Computed values

According to r2SCAN, Si on the Y site next to Al on the Y site in cubic Y₂O₃ in Ia3̄ (net charge -1, on 6-fold Y (Y–O distance 2.28 Å) and 6-fold Y (Y–O distances 2.25 to 2.33 Å) sites) (remark: such values missed their lab check) has an initial-state O 1s binding-energy shift from the perfect crystal (one atom 1.6 Å from the defect's centre) of -0.02 eV, an initial-state O 1s binding-energy shift from the perfect crystal (one atom 1.8 Å from the defect's centre) of -0.95 eV, an initial-state O 1s binding-energy shift from the perfect crystal (one atom 2.5 Å from the defect's centre) of 0.05 eV, an initial-state O 1s binding-energy shift from the perfect crystal (one atom 2.8 Å from the defect's centre) of -0.02 eV, an initial-state O 1s binding-energy shift from the perfect crystal (one atom 2.9 Å from the defect's centre) of 0.28 eV and an initial-state O 1s binding-energy shift from the perfect crystal (one atom 3.4 Å from the defect's centre) of -1.05 eV.